Simulation summary

According to DFT (PBEsol), MnP-type PdSi (remark: not checked against measurements) has an areal ballistic conductance for transport normal to the (001) plane of 0.464 ×10¹⁵ S/m², an areal ballistic conductance for transport normal to the (100) plane of 0.604 ×10¹⁵ S/m², an areal ballistic conductance for transport normal to the (010) plane of 0.503 ×10¹⁵ S/m², an areal ballistic conductance for transport normal to the (110) plane of 0.547 ×10¹⁵ S/m², an areal ballistic conductance for transport normal to the (101) plane of 0.579 ×10¹⁵ S/m² and an areal ballistic conductance for transport normal to the (011) plane of 0.507 ×10¹⁵ S/m².